First-principles data

1. iridium monosilicide in Pnma, P bound to the Si vacancy: RPBE on rescaled r²SCAN geometries (remark: not checked against measurements; the lowest interstitial has a host atom off its site, which may take a high barrier to reach; in the undisturbed crystal it would dissolve less, bind to vacancies more strongly and perhaps move faster) base-10 logarithm of the number of vacancies per host atom needed to bind half of the phosphorus atoms at 100 °C -65.2, base-10 logarithm of the number of vacancies per host atom needed to bind half of the phosphorus atoms at 400 °C -36.0, base-10 logarithm of the number of vacancies per host atom needed to bind half of the phosphorus atoms at 800 °C -22.5
2. zirconium disilicide in Cmcm, P bound to the Si vacancy, lowest-energy Si site: r²SCAN+rVV10 on rescaled r²SCAN geometries (remark: not checked against measurements) base-10 logarithm of the number of vacancies per host atom needed to bind half of the phosphorus atoms at 100 °C -54.2, base-10 logarithm of the number of vacancies per host atom needed to bind half of the phosphorus atoms at 400 °C -30.0, base-10 logarithm of the number of vacancies per host atom needed to bind half of the phosphorus atoms at 800 °C -18.8
3. TiAlN2 in I41/amd, P bound to the Al vacancy: r²SCAN+rVV10 on rescaled r²SCAN geometries (remark: not checked against measurements; the small cell strains the interstitial, raising its energy; the lone vacancy reconstructs, with one Ti atom moved from its own site to a site of Al) base-10 logarithm of the number of vacancies per host atom needed to bind half of the phosphorus atoms at 100 °C -52.2, base-10 logarithm of the number of vacancies per host atom needed to bind half of the phosphorus atoms at 400 °C -29.1, base-10 logarithm of the number of vacancies per host atom needed to bind half of the phosphorus atoms at 800 °C -18.4
4. Ti2AlC in P63/mmc, P bound to the Al vacancy: PBEsol on rescaled r²SCAN geometries (remark: not checked against measurements) base-10 logarithm of the number of vacancies per host atom needed to bind half of the phosphorus atoms at 100 °C -47.2, base-10 logarithm of the number of vacancies per host atom needed to bind half of the phosphorus atoms at 400 °C -26.6, base-10 logarithm of the number of vacancies per host atom needed to bind half of the phosphorus atoms at 800 °C -17.1
5. nickel monosilicide in Pnma, P bound to the Si vacancy: PBEsol on rescaled r²SCAN geometries (remark: not checked against measurements; the lowest interstitial has a host atom off its site, which may take a high barrier to reach; in the undisturbed crystal it would dissolve less, bind to vacancies much more strongly and perhaps move faster) base-10 logarithm of the number of vacancies per host atom needed to bind half of the phosphorus atoms at 100 °C -61.1, base-10 logarithm of the number of vacancies per host atom needed to bind half of the phosphorus atoms at 400 °C -33.8, base-10 logarithm of the number of vacancies per host atom needed to bind half of the phosphorus atoms at 800 °C -21.2